Simulation summary

Task: estimate the r2SCAN result for Sc₃GaO [Cmcm].
Answer: Sc RMS displacement per axis at 298 K 0.073 Å, Ga RMS displacement per axis at 298 K 0.085 Å and O RMS displacement per axis at 298 K 0.075 Å

Q: What does r²SCAN+rVV10 give for half-Heusler LiMgBi?
A: The gravimetric heat capacity at constant volume (298 K) is 0.289 kJ/(kg K).

Q: What does r²SCAN+SOC give for holes in C2H6BaN8O4 [C2/c] (remark: The holes are so heavy that they may hop rather than move in bands, which the calculation assumes)?
A: The thermopower at 600 K for a doping level of 1e+18 cm⁻³ is 776 μV K⁻¹, the thermopower at 600 K for a doping level of 1e+19 cm⁻³ is 577 μV K⁻¹, the thermopower at 600 K for a doping level of 1e+20 cm⁻³ is 379 μV K⁻¹ and the thermopower at 600 K for a doping level of 1e+21 cm⁻³ is 182 μV K⁻¹.

Q: What does r2SCAN give for SrGa₂O₄ [Ama2] (remark: has imaginary modes; without LO-TO splitting)?
A: The maximum zone-center phonon frequency (no LO-TO splitting) is 787 cm^-1.

Q: What does r2SCAN give for TaSeO₅ [P1]?
A: The largest component of the Pockels tensor is 5.10 pm/V, the maximum n³r is 32.7 pm/V and the highest n³r normalized by the relative permittivity in the field direction is 2.70 pm/V.

Task: estimate the r²SCAN+rVV10 and r²SCAN result for InGaP₂S₈ [P222].
Answer: frequency of the most intense IR-active phonon 378 cm^-1, integrated intensity of the strongest infrared absorption band 622 km/mol, ΣI_IR 3379 km/mol and frequency of the highest polar LO mode 582 cm^-1

Task: estimate the r2SCAN result for MoFeSi [F-43m].
Answer: formation energy from the elements -0.2 eV per atom

Task: estimate the r2SCAN result for Zn₂GaPN₄ [I-4].
Answer: maximum phonon wavenumber 971 cm^-1, highest Γ-point LO phonon wavenumber 971 cm^-1, average phonon frequency 462 cm^-1, Debye temperature θD from the average phonon frequency 886 K, largest phonon DOS gap 129 cm^-1 and zero-point energy correction 85.9 meV/atom

Task: estimate the r²SCAN+SOC result for hole-type charge carriers in ordered Mg₀.₅Hg₀.₅Se [R3m] (remark: The undoped crystal's own electrons and holes change the coefficient by 10 μV/K or more up to 10¹⁸ per cm³ at 600 K and up to 10¹⁹ at 900 K, and the second set's often at heavier doping and lower temperature too. Those values, of which some even have their sign reversed, hang on the gap, and on giving electrons and holes the same relaxation time. r2SCAN usually makes a gap too narrow. HSE06 gives these bands a gap of 1.00 eV).
Answer: thermopower at 600 K for a doping level of 1e+18 cm⁻³ 586 μV K⁻¹, thermopower at 600 K for a doping level of 1e+19 cm⁻³ 410 μV K⁻¹, thermopower at 600 K for a doping level of 1e+20 cm⁻³ 229 μV K⁻¹ and thermopower at 600 K for a doping level of 1e+21 cm⁻³ 90 μV K⁻¹

Task: estimate the r²SCAN+U result for orthorhombic LuCrO₃ (at T = 600 K).
Answer: third-order anharmonic force in classically sampled thermal configurations as a percent of the harmonic force 19, four-phonon percentage of the total scattering rate of heat-carrying phonons 18 and percent of lattice heat conduction due to interband phonon tunneling 14

Q: What does r²SCAN+U give for Ba2MnHfO6 [Fm-3m]?
A: The average frequency weighted by the Ba partial VDOS is 123 cm^-1, the average frequency weighted by the Mn partial VDOS is 322 cm^-1, the average frequency weighted by the Hf partial VDOS is 160 cm^-1 and the average frequency weighted by the O partial VDOS is 400 cm^-1.

Experimentally, CuInS2 (I-42d) has a size of the birefringence of 0.0082 (ne < no). Experimentally, CuInS2 (chalcopyrite, I-42d) has an electronic permittivity of 6.3 (from refractive index squared) and a refractive index of 2.6.
Q: What does HSE06 give for CuAu-ordered CuInS₂ [P-4m2]?
A: The electronic dielectric constant is 6.77, the real part of the refractive index is 2.60, the double refraction is 0.068, the optical reflectivity at photon energies below Eg is 0.198 and the αel is 13.3 Å³ per formula unit.

Q: What does r2SCAN give for Ta₄Ir₅Sb₅ [I-4]?
A: The average frequency weighted by the Ta partial VDOS is 151 cm^-1, the average frequency weighted by the Ir partial VDOS is 146 cm^-1 and the average frequency weighted by the Sb partial VDOS is 160 cm^-1.

Task: estimate the r2SCAN result for AgPtTeO₆ [C2/c] (at T = 300 K).
Answer: frequency at 50% cumulative lattice thermal conductivity for 100 nm grains 72 cm^-1 and frequency at 90% cumulative lattice thermal conductivity for 100 nm grains 170 cm^-1

Task: estimate the r2SCAN result for CaCu2O2 [I41/amd].
Answer: pressure coefficient of the highest-frequency mode 5.2 cm-1/GPa, mode Grüneisen parameter γ of the highest optical phonon 0.65, minimum mode Grüneisen parameter for frequencies at or above 50 cm-1 -1.3 and bulk modulus (K) 78 GPa

Q: What does HSE06+SOC give for CB electrons in BeGeSb₂ [I-42d]?
A: The thermopower at 600 K for a doping level of 1e+18 cm⁻³ is -234 μV K⁻¹, the thermopower at 600 K for a doping level of 1e+19 cm⁻³ is -296 μV K⁻¹, the thermopower at 600 K for a doping level of 1e+20 cm⁻³ is -135 μV K⁻¹ and the thermopower at 600 K for a doping level of 1e+21 cm⁻³ is -70 μV K⁻¹.